formula & case & method & remark & activation barrier from the separately adsorbed reactants [eV] \\
\hline
the reaction Ru(Cp)* + O* → Ru(cyclo[CCHCHCHCH])* + OH* on Ru(10-11) & - & optB88-vdW//rev-vdW-DF2 & the same calculation in rev-vdW-DF2 missed its lab check & 1.69 \\
the reaction CH2CHCH2* + O* → CH2CCH2* + OH* on Cu(111) & - & r2SCAN+rVV10//rev-vdW-DF2 & the same calculation in rev-vdW-DF2 missed its lab check & 1.21 \\
W(110) surface reaction step AlH$_3$F(s) + WOF$_3$(s) → WHOF$_3$(s) + AlH$_2$F(s), with (s) denoting an adsorbed surface species & - & RPBE//rev-vdW-DF2 & the saddle is only one stage's, and another may be higher; DFT didn't follow the whole path & 1.48 \\
reaction Ir(acac)(CO)2* + O* → Ir(CH3C(O)CC(CH3)O)(CO)2* + OH* on Ir(111) precovered with 7.4 O per nm² & 1.61 nm² cell, acac: acetylacetonate & optB88-vdW//rev-vdW-DF2 & the same calculation in rev-vdW-DF2 missed its lab check on clean surfaces' barriers & 1.78 \\
c-[CCH$_2$CH$_2$CH(O)CHCH$_2$CH$_2$CH]* + O* → c-[CCH(O)CH$_2$CH$_2$CCHCH$_2$CH$_2$]* + OH* on Rh(211) & - & rev-vdW-DF2 & this method missed its lab check & 1.54 \\
step in which adsorbed MoCl$_5$ and adsorbed SiCl$_3$ react to give adsorbed MoCl$_4$ and adsorbed SiCl$_4$ on Si-terminated tetragonal MoSi$_2$(112) & - & RPBE//rev-vdW-DF2 & a lower path, on which other bonds change too, may exist; further bonds break past the saddle & 1.76 \\
Al(CH$_3$CH(CH$_2$)CH$_3$)_ads + H_ads → Al_ads + CH$_3$CH(CH$_3$)CH$_3$_ads on a NiAl(110) slab with a mixed Al/Ni top layer & - & r2SCAN+rVV10//rev-vdW-DF2 & the same calculation in rev-vdW-DF2 missed its lab check & 1.91 \\
reaction Mo(PhEt)* + O* → Mo(cyclo[C(CHCH3)CHCHCHCHCH])* + OH* on Mo(111) & PhEt: ethylbenzene & RPBE//rev-vdW-DF2 & - & 1.06 \\
reaction of adsorbed Ti(CH3)Cl3 with adsorbed AlCl3 to give adsorbed Ti(CH3)Cl2 and adsorbed AlCl4 on Al-terminated γ-TiAl(110) & - & optB88-vdW//rev-vdW-DF2 & the same calculation in rev-vdW-DF2 missed its lab check; further bonds break past the saddle; the top lies below the separated reactants or products & 0.73 \\
the reaction AlH(CH3)2* + TaF5* → AlH(CH3)2F* + TaF4* on Al-terminated Al3Ta(110) & - & r2SCAN+rVV10//rev-vdW-DF2 & the same calculation in rev-vdW-DF2 missed its lab check & 0.80 \\
reaction Me-amd* + HI* → HMe-amd* + I* on Ni(111) & HMe-amd: N,N'-dimethylacetamidine, Me-amd: N,N'-dimethylacetamidinate & rev-vdW-DF2 & this method missed its lab check & 0.13 \\
surface reaction CH$_2$C(O)CHC(CH)O* + O* ⟶ CH$_2$C(O)CHC(C)O* + OH* on the Co(0001) slab & - & rev-vdW-DF2 & this method missed its lab check & 1.44 \\
Al(CH$_3$CH(CH$_2$)CH$_3$)3Cl* + Ir(CO)$_3$* → Al(CH$_3$CH(CH$_2$)CH$_3$)2Cl* + Ir(CH$_3$CH(CH$_2$)CH$_3$)(CO)$_3$* on the Al/Ir-terminated IrAl(110) surface & - & RPBE//rev-vdW-DF2 & a bond is so stretched that an adsorbate may be little more than its pieces; the barrier may be far too high, as the path may not begin at the reactant's lowest pose; the path may not begin at the reactant's pose & 1.51 \\
elementary step Ti(NH$_2$)Cl$_4$* + H* → Ti(NH$_2$)Cl$_3$* + HCl* on N/Ti-terminated TiN(100) & - & RPBE//rev-vdW-DF2 & only an estimate, as no saddle converged; a reactant or product has no intact minimum & 1.50 \\
TiF4* + SiI3* -> TiF3* + SiFI3* on Si-terminated C54-TiSi2 (111) & - & rev-vdW-DF2 & this method missed its lab check; DFT didn't follow the whole path; further bonds break past the saddle & 0.88 \\
surface reaction AlI(ads) + H(ads) → Al(ads) + HI(ads) on Al/Sc-terminated Al$_3$Sc(111) & - & r2SCAN+rVV10//rev-vdW-DF2 & the same calculation in rev-vdW-DF2 missed its lab check; only an estimate, as no saddle converged & 2.52 \\
step in which adsorbed MoBr$_4$ and adsorbed SiH$_3$ react to give adsorbed MoBr$_3$ and adsorbed SiH$_3$Br on Si-terminated Mo$_3$Si(110) & - & r2SCAN+rVV10//rev-vdW-DF2 & the same calculation in rev-vdW-DF2 missed its lab check; only an estimate, as no saddle converged & 1.02 \\
Langmuir–Hinshelwood reaction PtCl2(CO)2* + H* → PtCl(CO)2* + HCl* on the Si termination of PtSi(011) (axis convention b < a < c) & - & rev-vdW-DF2 & this method missed its lab check; a pose with a barely broken bond is lower; further bonds break past the saddle & 0.86 \\